Within r²SCAN, HfSi2O6 (C2/c, #15) is found to have an optical dielectric constant calculated with r2SCAN of 2.93. silver thioarsenate (Pmn21, #31) was studied in r²SCAN, where its optical dielectric constant calculated with r2SCAN equals 7.45. NaBa4Sb3O12 (Im-3m, #229) was studied in r²SCAN, where its optical dielectric constant calculated with r2SCAN equals 3.98. Within r²SCAN, NaSmGeO4 (Pnma) is found to have an optical dielectric constant calculated with r2SCAN of 3.11. LiAgAl2Se4 (I-4, #82) was studied in r²SCAN, where its optical dielectric constant calculated with r2SCAN equals 5.29. CdBe4Te5 (I-4m2, #119) was studied in r²SCAN, where its optical dielectric constant calculated with r2SCAN equals 7.09. RbSmGeSe4 (P212121, #19) was studied in r²SCAN, where its optical dielectric constant calculated with r2SCAN equals 5.56. CuCdGaS3 (I-42d, #122) was studied in r²SCAN, where its optical dielectric constant calculated with r2SCAN equals 6.93. Within r²SCAN, CuIn5S8 (F-43m) is found to have an optical dielectric constant calculated with r2SCAN of 7.43. SnSe15O32 (Cm, #8) was studied in r²SCAN, where its optical dielectric constant calculated with r2SCAN equals 3.94. Within r²SCAN, Ge4SeS3 (P-1, #2) is found to have an optical dielectric constant calculated with r2SCAN of 11.21. Zn2TeSe (R3m) was studied in r²SCAN, where its optical dielectric constant calculated with r2SCAN equals 7.24. RbNa3Li12Ge4O16 (I4/m) was studied in r²SCAN, where its optical dielectric constant calculated with r2SCAN equals 2.73. G-La2Si2O7 (P21/c) was studied in r²SCAN, where its optical dielectric constant calculated with r2SCAN equals 3.22. Within r²SCAN, TlIn3S5 (C2/m) is found to have an optical dielectric constant calculated with r2SCAN of 6.99. Ag2GeTe2S (Cmc21, #36) was studied in r²SCAN, where its optical dielectric constant calculated with r2SCAN equals 11.99.